First-principles data

Formula  Case  Theory  Carbon–carbon distance in the transition structure (bond being broken) [Å]  TS imaginary mode frequency with a frozen slab (absolute value) [cm⁻¹]  Total net Bader charge of the adsorbed species in the TS geometry [e]  ZPE(TS) − ZPE(reactant state) [eV]
the reaction CH2C(C)CH* → CH2CC* + CH* on Ru(0001) precovered with 3.9 CN per nm²  1.02 nm² cell  rev-vdW-DF2  1.87  416  -0.76  -0.07
the reaction CHC* → CH* + C* on Rh(111)  -  rev-vdW-DF2  2.29  211  -0.54  -0.03